Simulation summary

Zr2Al3 in P4/m, (110) surface, 4.7 Å film / HSE06 / density of states within about 0.2 eV of the Fermi level: 0.825 states/eV per atom
LaSc$_2$Al$_3$ in No. 123 / MACE-MPA-0 (machine-learned potential) / bulk modulus: 67 GPa
BaSr$_2$Mg in No. 12, neutral C interstitial, 32-atom cell, chemical potentials of the pure elements / PBEsol / formation energy: 1.47 eV
Y$_3$Pd$_2$Sn$_3$(10$\bar{1}$0) in No. 189, 19.6 Å thick film / PBEsol (remark: doubtful) / density of states within about 0.2 eV of the Fermi level: 0.597 states/eV per atom
RbKSr$_2$I$_6$ in No. 146, Se substituting for I (site 1 of 2), sublattice concentration 1/18 / HSE06 / substitution energy: 2.06 eV
Ag$_4$Au$_2$Cu in No. 71 / PET-OMat-S (machine-learned potential) / bulk modulus: 105 GPa
BaMnRuP2 in I-4m2, (100) surface, 7.8 Å film / PBEsol / mean distance to the nearest neighbour: 2.457 Å / distance between the film's outermost nuclei: 6.251 Å / shortest distance between two atoms: 2.233 Å
Fe$_3$Co in No. 139 / vdW-DF2 / density of states within about 0.4 eV of the Fermi level: 0.902 states/eV per atom / spin polarisation near the Fermi level: 0.22 % / largest spin moment on one atom: 2.468 μB
A15 Ta$_3$Au, vanadium substituting for Au, x_V = 25% / r2SCAN / density of states within about 0.4 eV of the Fermi level: 0.737 states/eV per atom
CaLaPd$_4$Ga$_2$(11$\bar{2}$0) in No. 187, 4.4 Å thick film / r2SCAN / surface energy: 1.05 J/m²
Sr2SbBr in R-3m, (11-20) surface, 4.7 Å film / HSE06 / mean distance to the nearest neighbour: 3.066 Å / distance between the film's outermost nuclei: 2.764 Å / shortest distance between two atoms: 3.032 Å
Zr$_4$CN(110) in No. 109, 10.8 Å thick film / r2SCAN / surface energy: 2.45 J/m²
Sc6Zn5Si in Cmmm, (010) surface, 21.0 Å film / r2SCAN / density of states within about 0.2 eV of the Fermi level: 0.821 states/eV per atom
InGa$_2$Al$_5$N$_8$ in No. 25, neutral N vacancy (site 3 of 6), 32-atom cell, chemical potentials of the pure elements / r2SCAN / formation energy: 4.57 eV
SnPt$_3$S$_2$Se$_6$ in No. 6, free-standing 2D crystal, layer number N = 1 / HSE06+D3 (remark: doubtful) / ionization potential: 6.14 eV
Tl$_2$PdCuF$_6$ in No. 139 / mBEEF / density of states within about 0.4 eV of the Fermi level: 0.304 states/eV per atom